Computed values

Calculations on AcCuF6 [C2/m] with HSE yield a heat of formation of -2.95 eV/atom.
With HSE, we obtain for tetragonal C2 Ge1 Sn1 Ta2 [I-4m2] a theoretical bandgap of 0.00 eV.
Calculations on rhombohedral Ge2 Pb3 Se1 Te4 [R3m] with PET-OMAD-S (machine-learned potential) (remark: without LO-TO splitting) yield a highest-frequency Γ mode without LO–TO splitting of 157 1/cm.
With r²SCAN, we obtain for rhombohedral Br6 Ca1 Li2 Pb1 [R3] a lowest zone-centre optic mode frequency (negative when imaginary) of 47.95 1/cm.
With GGA-PBEsol, we obtain for tetragonal Cd2 Mg3 Se6 Zn1 [P-4m2] a lowest zone-centre optic mode frequency (negative when imaginary) of 33.00 1/cm, a direction-averaged optical dielectric constant of 5.974, a mean phonon thermal conductivity κph at a temperature of 300 K of 5.257 W/m·K, a κph(300 K) perpendicular to the c axis of 6.123 W/m·K, a lattice thermal conductivity in the c direction at 300 K of 3.523 W/m·K and an isotopically pure lattice thermal conductivity κ_pure at 300 K, averaged over x, y and z of 5.420 W/m·K.
Calculations on Nb4B2SnS [P-6m2] with HSE yield a theoretical bandgap of 0.00 eV.
With HSE06+BSE, we obtain for trigonal F2 O6 P2 Te1 [P-3] ((0001) biaxial strain, ε∥ = +1%, ε⊥ = 0) an Eb (lowest direct exciton) of 0.873 eV, an energy of the lowest optically active exciton of 4.191 eV and a BSE refractive index at 589 nm of 1.905.
Calculations on orthorhombic Ag1 Au1 Cu1 Sb1 Te4 [P222] with r²SCAN yield a lowest zone-centre optic mode frequency (negative when imaginary) of 29.01 1/cm.